DFT results

Formula	Functional	Remark	Reaction energy for dissociation at 0 K [eV]
gas-phase fragmentation of the HNO⁻ anion to H⁻ and neutral NO	ωB97M-V//ωB97X-D3(BJ)	not checked against measurements	1.61
the gas-phase dissociation Ni(NH2)2⁺ → Ni(NH2) + NH2⁺	ωB97M-V//ωB97X-D3(BJ)	not checked against measurements; a ground state's spin is unsure; spin-contaminated	6.05